PET-MAD-S 1.6 (machine-learned potential) predicts that trigonal Al$_2$NP (space group P3m1, #156) has a bulk elastic modulus of 123 GPa. PET-MAD-S 1.6 (machine-learned potential) predicts that LiAlS2 (space group P3m1) has a bulk elastic modulus of 43 GPa. rigid-ion Morse (force field) gives Mg4ZnO5 (space group I4/m) a bulk elastic modulus of 172 GPa. DFT (PBEsol) gives cubic elemental silver (space group Fm$\bar{3}$m, #225) a bulk elastic modulus of 119 GPa. As measured, Ag (Fm-3m) has a bulk modulus of 105 GPa (adiabatic). PET-OMat-S (machine-learned potential) gives rhombohedral CoAg$_2$Cu (space group R3m, #160) a bulk elastic modulus of 116 GPa. PET-MAD-S 1.6+D3(BJ) (machine-learned potential) predicts that rhombohedral ordered HgS$_{0.6}$Se$_{0.4}$ (space group R3m, #160) has a bulk elastic modulus of 53 GPa. MACE-MPA-0+D3(BJ) (machine-learned potential) gives trigonal ordered In$_{0.75}$Ga$_{0.25}$S (space group P3m1, #156) a bulk elastic modulus of 33 GPa. optB88-vdW gives GaP (space group Fm-3m) (on the lattice of InP) a bulk elastic modulus of 24 GPa. As measured, unstrained GaP (zincblende, F-43m) has a bulk modulus of 88.7 GPa. DFT (PBE) gives trigonal Cu$_2$ScGaO$_4$ (space group P$\bar{3}$m1, #164) a bulk elastic modulus of 140 GPa. r2SCAN meta-GGA predicts that orthorhombic In$_2$AlSb$_3$ (space group C222$_1$, #20) (lattice parameters set to Ga$_2$AlSb$_3$ values) has a bulk elastic modulus of 79 GPa. PET-OMat-S (machine-learned potential) predicts that RuNbO4 (space group Cmmm) has a bulk elastic modulus of 215 GPa. DFT (PBE) predicts that Ge3S2Se (space group P-3m1) has a bulk elastic modulus of 59 GPa. PET-OMat-S (machine-learned potential) gives ordered Cd0.5Zn0.5Se0.25S0.25Te0.5 (space group P3m1) a bulk elastic modulus of 45 GPa. DFT (PBE) predicts that cubic perovskite CaNbO$_3$ (space group Pm$\bar{3}$m, #221) has a bulk elastic modulus of 179 GPa. DFT (PBE) gives tetragonal Ba$_2$PbSnO$_6$ (space group P4/mmm, #123) a bulk elastic modulus of 111 GPa. MACE-MPA-0 (machine-learned potential) gives SiGe (space group Pmm2) a bulk elastic modulus of 78 GPa.